DFT results

r2SCAN run on WHfSTe3 in P3m1 finished: density of states within about 0.2 eV of the Fermi level = 0.275 states/eV per atom
WC run on rock-salt lanthanum mononitride in Fm-3m, +4.5% shear deformation between [110] and [001] finished: energy relative to the unstrained cell = 8.082 meV/atom, shear stress = 3.163 GPa
r2SCAN run on LuTaO4 (lutetium orthotantalate) in P-4m2 (remark: doubtful: it includes the strain energy of another functional's geometry) finished: energy of formation = -3.44 eV per atom
RPBE run on CaPd in Pm-3m, on the lattice of CaHg finished: density of states within about 0.2 eV of the Fermi level = 0.436 states/eV per atom
PBEsol run on CoPd in R-3m, +1% axial strain in the [0001] direction finished: net moment = 1.08 μB per atom [experiment: unstrained CoPd (phase not stated): saturation moment per atom 1.16 μB]
PBEsol run on hcp Zn in P63/mmc finished: density = 7.684 g/cm³, mean distance to the nearest neighbour = 2.619 Å, lattice constant a = 2.619 Å, lattice constant c = 4.757 Å, mean distance from the Zn site to its 12 nearest neighbours = 2.719 Å [experiment: density 7.133 g/cm³ (at STP), a = 2.665, c = 4.947 Å (hcp, 298 K)]
LDA run on 3C-SiC in F-43m, -1% biaxial strain in the (111) plane finished: theoretical band gap = 1.24 eV [experiment: unstrained SiC (β (cubic, diamond-type), F-43m): band gap 2.2 eV]
PBE+D3(BJ) run on NbWMo2S8 in Cm finished: volume = 17.3 Å³ per atom
PET-OMat-S (machine-learned potential) run on Mg2NiCd2Zn in F222 finished: volume = 18.4 Å³ per atom
PET-OMat-S (machine-learned potential) run on TiWO5 in Amm2, -3% biaxial strain in the (100) plane finished: energy relative to the unstrained cell = 38.76 meV/atom, mean in-plane stress, positive in tension = -16.66 GPa
PET-OMat-S (machine-learned potential) run on CeNi4Cd in F-43m, +1.5% strain along the [001] axis, no transverse cell relaxation finished: lowest optical phonon at the zone centre (negative if imaginary) = 103.8 cm⁻¹
PET-OMat-S (machine-learned potential) run on CsTlI3 in Fm-3m finished: volume = 49.5 Å³ per atom
HSE06 run on AgCd2AlTe4 in P1 finished: theoretical band gap = 1.00 eV
r2SCAN run on bcc elemental iron in Im-3m, +2% biaxial (001) strain at constant perpendicular cell length finished: net moment = 2.65 μB per atom [experiment: unstrained Fe (bcc, Im-3m): saturation moment per atom 2.2 μB (0 K)]
PBE+D3(BJ) run on WMo3S8 in P-6m2, (0001) biaxial strain, ε = -2% finished: strain normal to the (0001) plane = 0.684 %
PBE run on BaPbHf2O6 in P4/mmm, -2.4% biaxial (001) strain at constant perpendicular cell length finished: theoretical smallest direct gap = 3.662 eV
r2SCAN run on LuYSi2O7 in C2/c finished: volume = 12.8 Å³ per atom
PBE+D3(BJ) run on MoBr3 (molybdenum(III) bromide) in P6_3/mcm, (10-10) biaxial strain, ε = -0.8% finished: density of states within about 0.2 eV of the Fermi level = 0.138 states/eV per atom, spin polarisation near the Fermi level = 28.10 %, largest spin moment on one atom = 1.757 μB, energy relative to the unstrained cell = 0.830 meV/atom, mean in-plane stress, positive in tension = -0.503 GPa
HSE06 run on ScSb3Se2Te4, sheet, +2.4% uniaxial strain in its plane, at right angles to a shortest lattice vector finished: theoretical band gap = 1.19 eV
PBEsol run on Sc2GeSiO7 in Cm, -1.6% biaxial strain in the (001) plane (remark: doubtful) finished: hole mass (harmonic mean over directions) = 3.243 m_e
GFN1-xTB (tight binding) run on Ga3PAs2 in P3m1 finished: shear modulus (Hill average) = 31.93 GPa, Young's modulus (Hill average) = 81.52 GPa, elastic constant C11 = 108.8 GPa, elastic constant C12 = 40.62 GPa, elastic constant C13 = 33.37 GPa, elastic constant C33 = 114.9 GPa
LDA run on LiPt2Sn in P6_3/mmc, (0001) biaxial strain, ε = +1.5% (remark: doubtful) finished: density of states within about 0.2 eV of the Fermi level = 0.394 states/eV per atom
HSE06@PBE run on Mg3SSeTe in P3m1, +1% axial strain in the [11-20] direction finished: theoretical band gap = 2.14 eV
PBEsol run on PbSi4Ge5 in I-4m2 finished: density = 4.940 g/cm³, mean distance to the nearest neighbour = 2.438 Å, lattice constant a = 4.006 Å, lattice constant c = 28.60 Å, mean distance from the Pb site to its 4 nearest neighbours = 2.648 Å